PtNi₅ (space group P-6m2), ε_biax = +0.75% in the (0001) plane; hybrid DFT (HSE06); magnetization M: 1.0 μB per atom
Ga₃AlN₄ (space group P3m1), ε_biax = -1.2% in the (0001) plane; hybrid DFT (HSE06); calculated band-gap energy: 3.7 eV [expt.: Al0.25Ga0.75N (alloy): optical gap = 4.2 eV (film, nanostructure, 10 K, approximate absorption edge, waveguide layer in GaN quantum dot heterostructure, photoluminescence excitation)]